Computed values

## freestanding (101)-oriented nonpolar Pbcn Hf0.5Zr0.5O2 thin film with a thickness of 8 cation layers, 2 H2O adsorbed on each side of the slab per 41 Å² cell, Hf and Zr on alternating planes, indexed to a 4.9 × 5.7 × 5.2 Å bulk cell
r2SCAN+rVV10 results
remark: not checked against measurements; it may have no barrier to the lower form; sensitive to the arrangement of H; only metastable
cation interlayer distance d_1,2, counted from the higher-vacuum-level face: 1.594 Å
cation interlayer distance d_2,3, counted from the higher-vacuum-level face: 1.903 Å
cation interlayer distance d_3,4, counted from the higher-vacuum-level face: 1.745 Å
cation interlayer distance d_4,5, counted from the higher-vacuum-level face: 1.810 Å
cation interlayer distance d_5,6, counted from the higher-vacuum-level face: 1.758 Å
cation interlayer distance d_6,7, counted from the higher-vacuum-level face: 1.876 Å